Crystal, Symmetry, System, Functional, Result
HgCd7Te8, F-43m, -, "HSE06 with spin-orbit coupling where it matters, at 300 K", valence-band DOS effective mass md* from HSE06 0.76 mₑ
La₂Pt, Pnnm, -, r2SCAN, formation energy per atom -0.82 eV/atom
Ga₄Rh₂O₉, P3̄c1, -, r2SCAN, mean atomic volume 10.0 Å^3/atom
SrCa₆Zn₈Os(CO₃)₁₆, R3̄, -, r2SCAN, ρ 3.92 g/cm^3; formation energy ΔEcp relative to the most competing phases 42 meV per atom; atomisation energy per atom 5.54 eV/atom
ThCo₅, P6/mmm, (112̄1) slab, r2SCAN, work function φ 3.82 eV
RbCu9ZnMnSb4S13, C2, -, HSE06, calculated band gap 1.89 eV
LiPt₂, P3̄m1, (0001) slab, r²SCAN+rVV10, E_surf 0.88 J m⁻²
ditantalum pentoxide, Pnma, "(010) slab, on: cation", r2SCAN, ΔE_ads(NH₃) at a metal/metalloid cation site -1.31 eV
RbSbOF₄, P2₁/m, -, r²SCAN+rVV10, modulus of elasticity in shear 22 GPa; elastic modulus 54 GPa
Zr4W3Re5, R-3m, -, "RPA on RPBE's orbitals, for r²SCAN's lowest face", surface formation energy calculated within the random-phase approximation (RPA) 3.30 J m⁻²
SiB₃₁P₃₂H, R3m, non-spin-polarized, r²SCAN+rVV10, formation energy per atom -0.42 eV/atom
LaCuSi, P6₃/mmc, (101̄3) slab, r2SCAN, E_surf 1.22 J m⁻²
CsNa₂P₁₁, P2₁, -, r2SCAN, formation energy per atom -0.34 eV/atom
BaLaYSnOS, P4/nmm, -, r²SCAN+rVV10, mean atomic volume 26.9 Å^3/atom
Mg₃Ni₃Al₂, R3̄m, "(123̄2) slab, non-spin-polarized", r2SCAN, E_surf 1.50 J m⁻²
KAuTe, P6₃/mmc, -, r²SCAN+rVV10, total magnetic moment per atom 0.00 μ_B/atom